We ran r²SCAN+rVV10 on the ligand transfer F* + AlH(CH3)2 → H* + AlF(CH3)2, which hands H to a top Hf atom (originally bonded to 5 F and 3 O) on F-terminated m-HfO₂(-111) (18.3 F nm⁻²) (A = 1.31 nm² per surface cell) (remark: not checked against measurements; the starting site has a lower form; the surface is metastable, as it has a lower form) and found that its energy of adsorption before the reaction step (negative if bound) is -1.78 eV. We ran ωB97M-V//r²SCAN+rVV10 with a CCSD(T) cluster correction on the etch step (*Si)SiH2F + HCl(g) → *SiH + SiH2ClF(g) (HCl breaking the last Si-Si back bond) on Si(111) terminated with one H per outermost Si atom (A = 1.15 nm² per surface cell) (remark: not checked against measurements) and found that its energy of adsorption before the reaction step (negative if bound) is -0.22 eV, its reaction energy at infinite separation of both reactants and products is -0.79 eV, its final-state energy before desorption, relative to the separated reactants is -1.00 eV and its E_des of the gaseous product is 0.21 eV. When the etch step (*N)2(*NH)SiF + HCOOH(g) → (*N)2SiF(OCHO)···*NH2 (HCOOH adding across the Si-N back bond (to *NH)) on Si₃N₄(0001) (β phase) covered by NH₂ at 6.0 per nm² and NH at 6.0 per nm² (A = 1.50 nm² per surface cell) is calculated with ωB97M-V//r²SCAN+rVV10 (remark: not checked against measurements), the energy of adsorption before the reaction step (negative if bound) is -0.61 eV, the energy of reaction, separated reactants to product is 0.48 eV and the energy change of reaction from isolated reactants to product, best site found is 0.44 eV. When the etch step (*Ge)2(*SiH)GeH + NF2(g) → (*Ge)2(*SiH)Ge• + NHF2(g) (NF2• taking H) on Si₀.₅Ge₀.₅(100)(2×1) with two H per dimer (one on each atom) (1.22 nm² slab model) is calculated with r²SCAN+rVV10 (remark: not checked against measurements; one random arrangement of the alloy), the energy change on adsorption of the intact reactant (negative if bound) is -0.15 eV, the energy of reaction for infinitely separated reactants and products is -0.06 eV, the adsorbed product complex energy with respect to the isolated reactants is -0.34 eV and the desorption energy of the gas-phase product is 0.28 eV. When the reaction O-H* + HfCl4 → O-HfCl3* + HCl (first ligand exchange) on hydroxylated β-Ga₂O₃(010) with 5.8 terminal and 5.8 bridging OH/nm² (lateral cell area of 1.37 nm²) is calculated with RPBE//r²SCAN+rVV10 (remark: not checked against measurements), the energy of adsorption before reaction, with negative values for bound states is -0.87 eV, the E_rxn (separated products vs. separated reactants) is 0.24 eV, the energy of reaction from isolated reactants to isolated products, at the best site identified is -0.49 eV, the product-complex energy relative to the separated reactants (products adsorbed, not yet desorbed) is 0.69 eV and the product desorption energy is -0.45 eV. When the ligand transfer F* + Hacac → acac* + HF, which hands acac to a top Hf atom (originally bonded to 6 F) on amorphous HfF4 (1.39 nm² cell) is calculated with rev-vdW-DF2//r²SCAN+rVV10 (remark: not checked against measurements; one site of one small amorphous model), the energy of adsorption before the reaction step (negative if bound) is -1.50 eV, the reaction energy at infinite separation of both reactants and products is -0.62 eV, the final-state energy before desorption, relative to the separated reactants is -0.87 eV, the E_des of the gaseous product is 0.24 eV and the ΔEr between separated reactants and separated products, surface in its lowest-lying structure found is -0.79 eV. We ran r²SCAN+rVV10 on the reaction O-SiMe3* + [AlMe2(OiPr)]2 → O-Al2Me3(OiPr)2* + SiMe4 (inhibitor's displacement; following O-H* + SiMe3(NMe2) → O-SiMe3* + HNMe2; the grafted Si is bonded to one O of the surface) on alpha-cristobalite SiO₂ (101) surface, single silanol coverage 4.9 /nm² (lateral cell area of 1.63 nm²) (remark: not checked against measurements) and found that its energy of adsorption before reaction, with negative values for bound states is -0.95 eV, its E_rxn (separated products vs. separated reactants) is -0.99 eV, its energy of reaction from isolated reactants to isolated products, at the best site identified is -1.07 eV, its product-complex energy relative to the separated reactants (products adsorbed, not yet desorbed) is -1.26 eV and its product desorption energy is 0.26 eV. When the reaction HfCl4 → HfCl3* + Cl* (dissociative adsorption) on Ir(111) surface, no adsorbates or surface termination groups (lateral cell area of 1.02 nm²) is calculated with RPBE//r²SCAN+rVV10 (remark: not checked against measurements), the energy of adsorption before reaction, with negative values for bound states is 0.09 eV and the product energy referenced to the separated reactants is 0.27 eV. We ran r²SCAN+rVV10 on the reaction H2O(g) → OH* + H* (dissociative adsorption; OH goes to the Ga atom and H to the N atom) at two bonded surface atoms (bare Ga and bare N) on bare GaN(11-20) surface (lateral cell area of 1.14 nm²) (remark: not checked against measurements) and found that its energy of adsorption before reaction, with negative values for bound states is -1.58 eV and its product energy referenced to the separated reactants is -1.71 eV. When the reaction SiHCl3(g) → SiHCl2* + Cl* (dissociative adsorption; SiHCl2 goes to the C atom and Cl to the Si atom) at two bonded surface atoms (bare Si and bare C) on otherwise H-terminated 4H-SiC(11-20) (lateral cell area of 1.07 nm²) is calculated with r²SCAN+rVV10 (remark: not checked against measurements), the energy of adsorption before reaction, with negative values for bound states is -0.50 eV and the product energy referenced to the separated reactants is -2.41 eV. We ran ωB97M-V//r²SCAN+rVV10 on the ligand transfer F* + AlH(CH3)2 → H* + AlF(CH3)2, which hands H to a top Al atom (originally bonded to 2 O and 2 F) on a-Al₂O₃ surface, F surface density 7.2 nm⁻² (A = 1.11 nm² per surface cell) (remark: not checked against measurements; one patch of a glass that a learned potential made; the surface is metastable, as it has a lower form) and found that its energy of adsorption before the reaction step (negative if bound) is -1.79 eV and its reaction energy at infinite separation of both reactants and products is -0.17 eV. We ran RPBE//r²SCAN+rVV10 on the reaction Hf(NMe2)4 → Hf(NMe2)3* + NMe2* (dissociative adsorption) on clean (10-10) facet of wurtzite-phase ZnO (lateral cell area of 1.34 nm²) (remark: not checked against measurements) and found that its energy of adsorption before reaction, with negative values for bound states is -0.39 eV and its product energy referenced to the separated reactants is -0.64 eV. When the etch step (*Ge)3GeH + HF(g) → (*Ge)3GeF + H2(g) (HF replacing H) on Ge(111) with a single hydrogen atom chemisorbed on each first-layer germanium atom (1.25 nm² slab model) is calculated with HSE06-D3(BJ)//r²SCAN+rVV10 (remark: not checked against measurements), the energy change on adsorption of the intact reactant (negative if bound) is -0.14 eV, the energy of reaction for infinitely separated reactants and products is -0.23 eV, the adsorbed product complex energy with respect to the isolated reactants is -0.30 eV and the desorption energy of the gas-phase product is 0.07 eV. We ran RPBE//r²SCAN+rVV10 on the reaction O-H* + ZrCp(NMe2)3 → O-Zr(C5H5)(NMe2)2* + HNMe2 (first ligand exchange) on hydroxylated m-ZrO₂(-111) (4.5 bridging OH nm⁻²) (lateral cell area of 1.33 nm²) (remark: not checked against measurements; a more strongly bound state lies off this path) and found that its energy of adsorption before reaction, with negative values for bound states is 1.26 eV. We ran RPBE//r²SCAN+rVV10 on the reaction O-GaMe2* + H2O → O-GaMe(OH)* + CH4 (co-reactant's ligand exchange; following O-H* + GaMe3 → O-GaMe2* + CH4; the grafted Ga is bonded to one O and one OH of the surface) on rutile SnO₂(110), hydroxylated with 4.7 terminal OH/nm² and 4.7 bridging OH/nm² (lateral cell area of 1.29 nm²) (remark: not checked against measurements; sensitive to the slab's thickness) and found that its energy of adsorption before reaction, with negative values for bound states is -0.33 eV, its E_rxn (separated products vs. separated reactants) is -1.25 eV, its product-complex energy relative to the separated reactants (products adsorbed, not yet desorbed) is -1.15 eV and its product desorption energy is -0.10 eV. When the reaction SiH4(g) + H* → SiH3* + H2(g) (exchange with a surface group; the molecule's Si atom gives one of its own H atoms to the leaving group, and takes the surface's) at a surface Si atom on H-covered Si(001)-(2×1) whose reaction site has one P atom directly underneath (lateral cell area of 2.36 nm²) is calculated with r²SCAN+rVV10 (remark: not checked against measurements), the energy of adsorption before reaction, with negative values for bound states is -0.19 eV, the E_rxn (separated products vs. separated reactants) is -0.15 eV, the product-complex energy relative to the separated reactants (products adsorbed, not yet desorbed) is -0.17 eV and the product desorption energy is 0.02 eV. When the reaction N2H4 → NH2* + NH2* (dissociative adsorption) on W(110) surface, no adsorbates or surface termination groups (lateral cell area of 1.13 nm²) is calculated with r²SCAN+rVV10 (remark: not checked against measurements), the energy of adsorption before reaction, with negative values for bound states is -2.04 eV, the product energy referenced to the separated reactants is -4.34 eV and the product energy referenced to the separated reactants, at the energetically preferred site found is -4.93 eV. We ran RPBE//r²SCAN+rVV10 on the reaction AsH2C(CH3)3(g) → AsHC(CH3)3* + H* (dissociative adsorption; AsHC(CH3)3 goes to the In atom and H to the P atom) at the two atoms of one dimer (bare In and bare P) on pristine mixed-dimer-terminated InP(001)-2×4 (lateral cell area of 2.77 nm²) (remark: not checked against measurements) and found that its energy of adsorption before reaction, with negative values for bound states is 0.05 eV and its product energy referenced to the separated reactants is -0.48 eV. We ran r²SCAN+rVV10 on the ligand transfer F* + SiCl4 → Cl* + SiFCl3, which hands Cl to the added Al atom (originally bonded to 5 F; already with 2 Cl in place of as many F) on α-AlF₃(01-12) with one extra AlF₃ formula unit (A = 1.92 nm² per surface cell) (remark: not checked against measurements) and found that its energy of adsorption before the reaction step (negative if bound) is -0.69 eV. When the reaction O-H* + HfCl4 → O-HfCl3* + HCl (first ligand exchange) on TiN(111), with a full layer of O in the places of the next N, and H on one O in three (lateral cell area of 0.93 nm²) is calculated with rev-vdW-DF2//r²SCAN+rVV10 (remark: not checked against measurements), the energy of adsorption before reaction, with negative values for bound states is -1.14 eV, the E_rxn (separated products vs. separated reactants) is -1.00 eV, the product-complex energy relative to the separated reactants (products adsorbed, not yet desorbed) is -1.42 eV and the product desorption energy is 0.42 eV. We ran rev-vdW-DF2//r²SCAN+rVV10 on the reaction HfCl4 → HfCl3* + Cl* (dissociative adsorption) on Rh(111) surface, no adsorbates or surface termination groups (lateral cell area of 0.99 nm²) (remark: not checked against measurements; its electronic state is in doubt; r2SCAN+rVV10's magnetism here may be an artefact) and found that its energy of adsorption before reaction, with negative values for bound states is -2.13 eV, its product energy referenced to the separated reactants is -1.99 eV and its product energy referenced to the separated reactants, at the energetically preferred site found is -2.08 eV.